Simulation summary

PBE0 predicts that the Sr_Hf–Mg_Hf complex in monoclinic HfO₂ (remark: the host may rearrange around Mg_Hf–Sr_Hf(0); the host may rearrange around Sr_Hf(0)) has a binding energy (positive if they attract) (Mg_Hf(0) + Sr_Hf(0) → Mg_Hf–Sr_Hf(0)) of 1.32 eV.